{"formula": "MgNaPS4", "sg": "I-4", "xc": "HSEsol, of the electrons alone, at long wavelengths", "Δn": 0.022, "real part of the refractive index": 1.870}
{"formula": "TiW3", "sg": "Fm-3m", "xc": "r2SCAN, with independent particles", "k (film, λ = 193 nm)": 3.32, "thin-film refractive index (n) at λ = 193 nm": 1.26, "film thickness required to reach an optical density of 3 at 193 nm [nm]": 32}